Computed values

HISS run on a Si dangling bond (backed by two Si and one O) near the interface of SiO2 on Si(001) (model 3), 0.7 Å into the Si from interface 2, total charge -1, reaction: Si-H + H in a bond of the channel → bare Si + H2 (remark: one path at one site in one model; the bonds that change differ from those named; more than one step, with one saddle converged; the same calculation in HSE06 missed its lab check) finished: energy of the transition state relative to the neutral dangling bond alone, H2 in the gas and an electron at the conduction edge of Si = 1.19 eV
optB88-vdW//rev-vdW-DF2 run on HCHO* → CH2* + O* on Ru(0001) with 1.3 1,5-cyclooctadiene molecules per nm² preadsorbed, 1.59 nm² cell, cod: 1,5-cyclooctadiene (remark: the same calculation in rev-vdW-DF2 missed its lab check on clean surfaces' barriers; the clean surface's cell may differ in width) finished: ΔE_a,app (covered − clean), with gas-phase reference states = 0.04 eV
r2SCAN+rVV10 on rescaled PBEsol geometries run on Mo (space group Im-3m, cubic), solute element Pt at the (110)-oriented free surface, (5 4 -1) vicinal without reconstruction, 11.5 Å wide terraces separated by steps running along [1-11], Pt–Pt spacing 8.1 Å parallel to the steps (remark: this method missed its lab check) finished: step binding energy (most stable step site vs. most stable terrace site, positive if the step is favored) = 0.25 eV, change in step energy per unit length on moving Pt from the terrace to the step = -31 meV/Å, log10 of the step-to-terrace site occupancy ratio (most stable site of each, dilute Boltzmann estimate at 25 °C) = 4.2, log10 of the step-to-terrace site occupancy ratio (most stable site of each, dilute Boltzmann estimate at 200 °C) = 2.7, log10 of the step-to-terrace site occupancy ratio (most stable site of each, dilute Boltzmann estimate at 400 °C) = 1.9
r2SCAN with half a core hole run on amorphous In-Ga-Zn-O (In:Ga:Zn = 1:4:1), O atom (of a hydroxyl; neighbours Ga at 1.87 Å (which has 4 O), Ga at 2.15 Å (5 O), In at 2.34 Å (6 O); H at 0.995 Å; 1.0 Å from the defect) at interstitial H (charge +1; as a hydroxyl; nearest metals Ga at 2.2 Å, Zn at 2.4 Å, Ga at 2.7 Å, In at 2.8 Å and In at 2.9 Å) (remark: such values missed their lab check; a learned potential made the glass) finished: O K-edge XAS onset shift vs. the same atom in the defect-free structure = 1.98 eV, E_centroid(with defect) − E_centroid(without defect) for the same atom's O K-edge absorption = 1.35 eV
RPBE on r2SCAN geometries run on tungsten carbide WC (space group P-6m2, hexagonal), gallium dopant on a tungsten site, rich limits from the elemental reference phases or the onset of spontaneous vacancy formation, neglecting secondary compound phases (remark: not checked against measurements) finished: solution energy of Ga under W-rich conditions, relative to bulk Ga = 4.66 eV, solution energy of Ga under C-rich conditions, relative to bulk Ga = 4.25 eV
r2SCAN on r2SCAN+rVV10 geometries run on clean cubic TaN(100) in a distorted geometry, Ga atom (in Cl2Ga; bonded to 2 Cl, and to Ta of the surface) of reacted GaCl3 (split into Cl2Ga (on Ta) and Cl (on Ta)), surface concentration Γ = 0.65 nm⁻² (remark: the thin slab distorts; the surface is metastable, as it has a lower form; other products may be lower) finished: ground-state QTAIM charge of Ga = 0.60 e, final-state partial charge on Ga from Bader analysis, including the charge of the core hole = 0.54 e, adsorbate's uptake of Bader electrons in response to core ionisation (overstates the charge transfer) = 1.01
r2SCAN ΔSCF on r2SCAN+rVV10 geometries run on a-InGaZnO4 functionalized with OH at 6.9 groups/nm², O atom (in a molecule with no bond to the surface; bonded to H and O; donating an H bond to O; one of 2 alike) of intact adsorbed H2O2, surface concentration Γ = 0.86 nm⁻² (remark: not checked against measurements; one small patch, and a learned potential made the glass; the surface is metastable, as it has a lower form) finished: O 1s initial-state CLS relative to the O bonded to H and O in the free H2O2 molecule = -0.51 eV
HSE06 run on 4H-SiC, complex formed by a chlorine dopant on a carbon site and a carbon-on-silicon antisite defect, C at the h site, Si at the k site, total moment 0 μB for q = +3 and 1 μB for q = +2, metastable geometry for q = +2 (remark: such barriers missed their lab check, and real ones can be far lower) finished: Marcus-theory energy barrier to electron capture, initial charge +3 = 2.18 eV, hole capture barrier E_b (classical, CCD, initial charge state q = +2) = 0.18 eV, Marcus activation energy for hole capture by the defect in charge state +2 = 0.22 eV
r2SCAN+rVV10 run on a shorted capacitor of polar (Pca21) Hf0.5Zr0.5O2 (111) between Ir(111) electrodes, 6 cation planes thick, ordered alloy, fcc Ir strained to fit the film, abrupt single-domain model, polarization counted from cubic fluorite, with 1/2 F added for each outermost cation at its top interface, polarized away from the top interface, at the interface that the polarization points away from (remark: not checked against measurements) finished: areal density of contacts between hafnium in the film and iridium in the electrode = 4.4 per nm², min. contact length (film Hf to electrode Ir) = 3.53 Å, average contact length d_avg from hafnium in the film to iridium in the electrode = 3.59 Å, areal density of contacts between zirconium in the film and iridium in the electrode = 4.4 per nm², min. contact length (film Zr to electrode Ir) = 3.67 Å, average contact length d_avg from zirconium in the film to iridium in the electrode = 3.72 Å
HSE06 ΔSCF on r2SCAN geometries run on amorphous In-Ga-Zn-O (In:Ga:Zn = 2:3:1), In atom (neighbours O at 2.11, 2.18, 2.18 and 2.20 Å; H at 1.79 Å; nearest metal Ga at 2.82 Å; 1.79 Å from the defect) at interstitial H (charge -1; as H on metal; nearest metals In at 1.8 Å, In at 2.1 Å, Ga at 2.7 Å, Ga at 2.8 Å and In at 3.2 Å) (remark: not checked against measurements; a learned potential made the glass; the structure isn't a minimum in HSE06; usually not the lowest form at this charge; includes a lasting rearrangement of the glass; without the cell's charged background, about 0.2 eV higher per unit of positive charge) finished: In 3d binding energy relative to the average for indium in the defect-free film = 0.36 eV
PBEsol on HSE06 geometries run on anatase TiO2 (space group I41/amd), Co on Ti's site, charge -1, spin 2, about Cs symmetry, nucleus: Co with 6 O at 1.88 to 2.09 Å, part of the defect and with the most spin (remark: not checked against measurements) finished: ⁵⁹Co nuclear quadrupole coupling constant = 171 MHz
harmonic transition-state theory on r2SCAN+rVV10//rev-vdW-DF2 run on reaction Rh(acac)(cod)* + H* → Rh(cod)* + Hacac* on Rh(211) precovered with 11.2 H per nm², 1.78 nm² cell, Hacac: acetylacetone (enol), acac: acetylacetonate, cod: 1,5-cyclooctadiene (remark: the same calculation in rev-vdW-DF2 missed its lab check on clean surfaces' barriers; the barrier may be too high, as the path starts above the reactants' lowest state; the barrier may be too low, as DFT didn't follow the whole path; DFT didn't follow the whole path; the slab's lower magnetic state isn't used; may be too fast, as any rise to the separated fragments isn't counted) finished: log₁₀(k_1/s⁻¹), forward step, per site with θ = 1 for each adsorbed reactant, T = 200 °C = -3.6, log₁₀(k_1/s⁻¹), forward step, per site with θ = 1 for each adsorbed reactant, T = 300 °C = -0.7, log₁₀(k_1/s⁻¹), forward step, per site with θ = 1 for each adsorbed reactant, T = 400 °C = 1.4